Simulation summary

Crystal, Theory, Remark, Result
amorphous Ge47As16Se37, r2SCAN+rVV10, a learned potential made the glass, density 4.82 g/cm3
amorphous As23Ge38Te39, r2SCAN+rVV10, a learned potential made the glass, density 5.333 g/cm3; tensile modulus 29.284 GPa; average coordination number 3.047; average nearest-neighbor bond length 2.609 Å; energy of formation 0.077 eV per atom